According to GGA-PBE, HfMn4Al8 [I4/mmm] has a density of states within about 0.4 eV of the Fermi level of 0.667 states/eV per atom.
According to GGA-PBEsol, Ti2NbMoAl12 [Pmmm] (-1% biaxial strain in the (100) plane) has a density of states within about 0.4 eV of the Fermi level of 0.309 states/eV per atom, an energy relative to the unstrained cell of 2.643 meV/atom and a mean in-plane stress, positive in tension of -2.616 GPa.
According to GGA-PBEsol, Cr6AlSiC4 [P-6m2] has a density of states within about 0.4 eV of the Fermi level of 0.992 states/eV per atom, a spin polarisation near the Fermi level of 15.12 % and a largest spin moment on one atom of 0.836 μB.
According to LAK, ordered TaWGe1.5Si2.5 [Pm] has a density of states within about 0.4 eV of the Fermi level of 0.233 states/eV per atom.
According to GGA-PBEsol, BaFe2P2I2 [Immm] (spin polarization neglected) has a density of states within about 0.4 eV of the Fermi level of 0.839 states/eV per atom.
At the DFT-LDA level, ordered Hf0.25Zr0.25Ti0.5GeSi [C222] (-1.5% strain applied along the [010] axis) shows a density of states within about 0.4 eV of the Fermi level of 0.358 states/eV per atom.
According to revPBE, ordered Sn0.5Ge0.25Si0.25S2 [Cmm2] has a density of states within about 0.4 eV of the Fermi level of 0.186 states/eV per atom.
According to GGA-PBE, Ag5NiSn2 [Pm] ((100) biaxial strain, ε∥ = +3.6%, ε⊥ = 0) has a density of states within about 0.4 eV of the Fermi level of 0.419 states/eV per atom.
According to GGA-PBEsol, VNbO4 [Pmma] (FM state) (remark: doubtful: the average over energy may be far from the value at the Fermi level itself, and can even change the other way) has a density of states within about 0.4 eV of the Fermi level of 0.326 states/eV per atom and a spin polarisation near the Fermi level of 50.47 %.
According to GGA-PBEsol, Ti3MoSi8 [C222] (-1% biaxial strain in the (001) plane) has a density of states within about 0.4 eV of the Fermi level of 0.323 states/eV per atom, an energy relative to the unstrained cell of 3.430 meV/atom and a mean in-plane stress, positive in tension of -3.835 GPa.
At the RPBE level, Hf3NbTi2C6 [C2/m] shows a density of states within about 0.4 eV of the Fermi level of 0.200 states/eV per atom.
According to vdW-DF-cx, Sn4ZrSe9Te [P3m1] has a density of states within about 0.4 eV of the Fermi level of 0.164 states/eV per atom.
According to PBE+D3(BJ), MoReS3Se [P3m1] has a density of states within about 0.4 eV of the Fermi level of 0.442 states/eV per atom, a spin polarisation near the Fermi level of 10.75 % and a largest spin moment on one atom of 0.349 μB.
At the DFT-LDA level, RbVMnO6 [Imma] (+2.25% biaxial strain in the (100) plane, other dimensions held) shows a density of states within about 0.4 eV of the Fermi level of 0.440 states/eV per atom, a spin polarisation near the Fermi level of 72.79 %, a largest spin moment on one atom of 0.822 μB and a mean in-plane stress, positive in tension of 6.858 GPa.
According to GGA-PBEsol, Pt5Al3 [Pbam] (+2.4% biaxial strain in the (001) plane, other dimensions held) has a density of states within about 0.4 eV of the Fermi level of 0.281 states/eV per atom, an energy relative to the unstrained cell of 22.65 meV/atom and a mean in-plane stress, positive in tension of 9.896 GPa.
At the AM05 level, ordered PdNi3Ge3.5Si0.5 [Pm] ((001) plane strained biaxially by +1%) shows a density of states within about 0.4 eV of the Fermi level of 0.310 states/eV per atom.
At the GGA-PBEsol level, ZnVCrO4 [Imma] shows a density of states within about 0.4 eV of the Fermi level of 0.310 states/eV per atom, a spin polarisation near the Fermi level of -95.19 % and a largest spin moment on one atom of 2.636 μB.
At the GGA-PBEsol level, Hf3C2N [C2/m] (+0.75% biaxial strain in the (010) plane) shows a density of states within about 0.4 eV of the Fermi level of 0.194 states/eV per atom, an energy relative to the unstrained cell of 2.444 meV/atom and a mean in-plane stress, positive in tension of 4.391 GPa.
According to r²SCAN, TiNbO4 [Pmma] (-1.5% uniaxial strain along [010]) (remark: doubtful: the average over energy may be far from the value at the Fermi level itself, and can even change the other way) has a density of states within about 0.4 eV of the Fermi level of 0.602 states/eV per atom.
According to LAK, ordered SnTe1.5S0.5 [Cm] ((010) plane strained biaxially by -1.5%) has a density of states within about 0.4 eV of the Fermi level of 0.309 states/eV per atom.
At the optB88-vdW level, HfNbSi2C4 [P3m1] (+0.75% strain applied along the [0001] axis) shows a density of states within about 0.4 eV of the Fermi level of 0.275 states/eV per atom, an energy relative to the unstrained cell of 0.583 meV/atom and a uniaxial stress, positive in tension of 1.891 GPa.
At the DFT-LDA level, TiTa5Al2C4 [P3m1] (uniaxially strained by -2.4% along [11-20], zero transverse strain) shows a density of states within about 0.4 eV of the Fermi level of 0.273 states/eV per atom, an energy relative to the unstrained cell of 11.24 meV/atom and a uniaxial stress, positive in tension of -11.65 GPa.
According to GGA-PBEsol, gold dioxide [Fd-3m] (remark: doubtful) has a density of states within about 0.4 eV of the Fermi level of 0.937 states/eV per atom.
According to r²SCAN, As2Sr2CaCu2O8 [I4/mmm] has a density of states within about 0.4 eV of the Fermi level of 0.176 states/eV per atom.
According to PW91, Ca3LaTaAl3O12 [Amm2] has a density of states within about 0.4 eV of the Fermi level of 0.244 states/eV per atom.
According to GGA-PBE, NbMo7N8 [P3m1] (-3% strain applied along the [0001] axis) has a density of states within about 0.4 eV of the Fermi level of 0.422 states/eV per atom, an energy relative to the unstrained cell of 17.29 meV/atom and a uniaxial stress, positive in tension of -17.53 GPa.
According to GGA-PBE, Ta2NbWO8 [Imm2] ((001) plane strained biaxially by +1.6%) has a density of states within about 0.4 eV of the Fermi level of 0.388 states/eV per atom.
According to GGA-PBEsol, ordered BaFe2S1.5Se1.5 [Amm2] (shear strain of +1.5% between the [010] and [001] directions) (remark: doubtful) has a density of states within about 0.4 eV of the Fermi level of 0.681 states/eV per atom, an energy relative to the unstrained cell of 0.294 meV/atom and a shear stress of 0.298 GPa.
According to LAK, ZrTa2C3 [P-3m1] has a density of states within about 0.4 eV of the Fermi level of 0.259 states/eV per atom.
At the GFN1-xTB (tight binding) level, ZrPtSe4 [P-3m1] (remark: doubtful: it relaxed to a cell whose proportions differ from the given one's by over 8%) shows a density of states within about 0.4 eV of the Fermi level of 0.565 states/eV per atom.
According to DFT-LDA, Mo2CrN3 [Cmc2_1] ((001) biaxial strain, ε∥ = +2.4%, ε⊥ = 0) has a density of states within about 0.4 eV of the Fermi level of 0.662 states/eV per atom.
According to r²SCAN, PdCo [R-3m] ((0001) biaxial strain, ε∥ = -2.25%, ε⊥ = 0) (remark: not the ground state) has a density of states within about 0.4 eV of the Fermi level of 1.240 states/eV per atom and a largest spin moment on one atom of 2.039 μB. Experiment gives unstrained PdCo (phase not stated) an ordered moment of 2 μB (for Co, neutron diffraction).